Computed values

* ordered Ge₀.₂₅Si₀.₇₅ (P4̄m2, No. 115), Ca(Si), at the 2g position of the ordered alloy, a site surrounded by 2 Si and 2 Ge atoms at 2.38 Å on average: r2SCAN meta-GGA nearest-neighbour distance dNN of Ca (neighbour: Si), charge -1 2.85 Å, displacement of Ca from the lattice site in charge state -1 0.92 Å, nearest-neighbour distance dNN of Ca (neighbour: Si), charge -2 2.83 Å, displacement of Ca from the lattice site in charge state -2 1.01 Å
* zinc-blende SiC, Ca(C): HSE06 hybrid DFT nearest-neighbour distance dNN of Ca (neighbour: Si), charge +4 2.42 Å, displacement of Ca from the lattice site in charge state +4 0.94 Å, nearest-neighbour distance dNN of Ca (neighbour: Si), charge +3 2.43 Å, displacement of Ca from the lattice site in charge state +3 0.98 Å, nearest-neighbour distance dNN of Ca (neighbour: Si), charge +2 2.44 Å, displacement of Ca from the lattice site in charge state +2 1.00 Å